With DFT (r2SCAN), we obtain for BSi<sub>2</sub>P in I-42d a formation energy from the elements of -0.21 eV/atom. Calculations on YSc<sub>2</sub>InN<sub>4</sub> in I-4m2 (biaxial ε<sub>∥</sub> = -0.8%, (001) plane) with MACE-MPA-0 (machine-learned potential) yield a cell volume per atom of 12.6 Å3/atom. With HISS, we obtain for Na<sub>2</sub>YGaS<sub>4</sub> in I-4 a theoretical energy band gap of 4.55 eV. Calculations on W<sub>2</sub>IrNi in Pmmm with WC yield a formation energy from the elements of -0.12 eV/atom. With PET-OMAD-S+D3(BJ) (machine-learned potential), we obtain for B<sub>4</sub>P<sub>2</sub>AsSb in Amm2 a cell volume per atom of 13.2 Å3/atom. Calculations on CsRbAsBr<sub>5</sub> in Imm2 with DFT (PBEsol) yield a longitudinal sound velocity v<sub>l</sub> (polycrystalline) of 2.178 km/s, a transverse elastic wave velocity in the polycrystal of 1.234 km/s and an elastic Debye temperature θ<sub>D</sub> of 122.5 K. With hybrid DFT (HSE06), we obtain for GaAlBNAs2 in Cm a formation energy from the elements of -0.20 eV/atom. Calculations on TiTa<sub>2</sub>NbC<sub>4</sub> in Pmm2 with r2SCAN+SOC yield a DOS within ~0.2 eV of E<sub>F</sub> of 0.324 states/eV per atom.